Task: estimate the optB88-vdW//rev-vdW-DF2 result for the reaction Al(N(CH3)2)F* → AlF* + N(CH3)2* on Al-terminated D023-ZrAl3(110) (remark: the same calculation in rev-vdW-DF2 missed its lab check).
Answer: intrinsic activation energy of the surface step, from the adsorbed reactant 0.89 eV

Q: What does HSE06 on r2SCAN geometries give for interstitial Fe in amorphous Al$_{2}$O$_{3}$ (charge +1, Fermi level at the gap centre, ⟨lowest-energy site⟩ averaged over the simulation cells) (remark: not checked against measurements; a learned potential made the glass)?
A: The solution energy relative to an isolated Fe atom is -2.29 eV.